First-principles data

In3AsSe2S(0 1 0) (Pmn2_1) (top layer InAs, then InS, from the bulk band edges) was studied in r²SCAN+rVV10, where its electron affinity equals 4.33 eV.

Within r2SCAN, the (001) surface of Nb2O2F3 (C2/c) (ending in F over O) is found to have a surface energy of 1.19 J/m².

Within HSE06, a Cu dopant on a Li site (CuLi) in B1 LiH is found to have a transition level above valence band (+2/+1) of 0.65 eV, a transition level below conduction band (+2/+1) of 3.32 eV, a transition level above valence band (+1/0) of 1.39 eV and a transition level below conduction band (+1/0) of 2.58 eV.

A neutral Se vacancy (VSe) in ordered SiSe0.5S1.5 (Cm) (Se-rich) was studied in r²SCAN+rVV10, where its unrelaxed formation energy equals 3.22 eV and its change of net moment equals 0.0 μB.

Sr2Cu(AsO4)2(2 0 -1) (C2/m) (top layer Sr, then O) was studied in r2SCAN, where its outer atoms move out from slab middle (Sr) equals -0.46 Å.

ordered Mg0.5Cd0.5Te(10-10) (P3m1) (top layer MgTe, then CdTe, from the bulk band edges) was studied in HSE06, where its electron affinity equals 3.76 eV.

Within r2SCAN, 3R-CaSi2(10-14) (top layer Si, then Ca) is found to have a surface energy of 0.93 J/m².

Within HSE06, Ca on Ga's site next to Ca on Ga's site in wurtzite GaN (P63mc) is found to have a metastable transition level above valence band (0/-1) of 0.47 eV and a metastable transition level below conduction band (0/-1) of 2.72 eV.

A configurationally random alloy of B0.933In0.067P (P6_3mc) was studied in HSE06, where its gaps to the conduction edge at other points (M) equals 1.82 eV.

Within HSE06, the (0 1 0) facet of matsubaraite (Sr4Ti5Si4O22) (C2/m) (top layer half a plane of Ti2O12, then Sr4Ti3Si4O10, from the bulk band edges) is found to have an electron affinity of 4.49 eV.

Within r2SCAN, Cu6SnWSe8(1 0 0) (F-43m) (top layer half a plane of Cu2Sn, then 4 Se, from the bulk band edges) is found to have an electron affinity of 4.74 eV.

The (010) surface of Ba2Cu(OH)6 (P21/c) (ending in H over half a plane of O4H2 and BaH, from the bulk band edges) was studied in r2SCAN, where its ionization potential equals 4.05 eV.

WAl5(11-20) (P6_322) (top layer 3 Al, then W2Al4) was studied in r2SCAN, where its work function equals 4.25 eV.

Within r²SCAN+rVV10, the (010) surface of Cd(NH3)2B6O10N2H6 (Fdd2) (ending in H over N, from the bulk band edges) is found to have an electron affinity of 1.51 eV.

Al on P's site in Sr3AlP3 (Cmce) (site 8f at 0 0.21 0.4) was studied in r²SCAN+rVV10 with HSE06 band edges, where its unpaired electrons (charge +4) equals 0.00, its unpaired electrons (charge +3) equals 1, its unpaired electrons (charge +2) equals 0.00 and its unpaired electrons (charge -1) equals 1.

PrIrP(0 0 1) (I4_1md) (top layer half a plane of Pr, then P) was studied in r2SCAN, where its work function equals 1.93 eV.